formula, case, functional, remark, result
amorphous InGaZnO_x (In/Ga/Zn molar ratio 3/1/2), "random atom, no defects", LAK ΔSCF on r2SCAN geometries, not checked against measurements; a learned potential made the glass, "average In 3d binding energy shift of 14 sites with respect to the In average in the defect-free film -0.01 eV; ΔBE(In 3d) relative to the In mean in the defect-free film (min of 14 sites) -0.32 eV; ΔBE(In 3d) relative to the In mean in the defect-free film (max of 14 sites) 0.31 eV; 1-sigma scatter of the indium 3d core-electron binding energy shift (ΔCEBE) across 14 sites 0.22 eV; average In 3d chemical shift for indium bonded to 5 O (10 sites, relative to the mean indium binding energy in the defect-free film) 0.03 eV; average In 3d chemical shift for indium bonded to 6 O (4 sites, relative to the mean indium binding energy in the defect-free film) -0.11 eV"
amorphous InGaZnO_x (In/Ga/Zn molar ratio 1/2/1), "In atom (with a share of the trapped electrons; neighbours O at 2.06, 2.07, 2.26 and 2.32 Å; nearest metal In at 2.92 Å; 5.35 Å from the defect) at interstitial H (charge -1; as a hydroxyl; nearest metals In at 2.5 Å, In at 2.6 Å, In at 2.6 Å, Ga at 2.9 Å and In at 3.0 Å)", HSE06 ΔSCF on r2SCAN geometries, "not checked against measurements; a learned potential made the glass; it may ionize in a larger cell; metals trap two of the electrons, and in HSE06 such forms are almost never as stable as charge +1; includes a lasting rearrangement of the glass; without the cell's charged background, about 0.2 eV higher per unit of positive charge", In 3d XPS binding energy shift vs. the mean over In atoms in the defect-free film -0.29 eV